Q: What does rVV10 give for the neutral S vacancy (V_S) in Hf2TiS2Se4 (P-3m1) (36-atom supercell) (remark: doubtful: the average over energy may be far from the value at the Fermi level itself, and can even change the other way)?
A: The density of states within about 0.4 eV of the Fermi level is 0.382 states/eV per atom.

Task: estimate the PBEsol result for antiferroelectric sodium cyanide.
Answer: volume 15.6 Å³/atom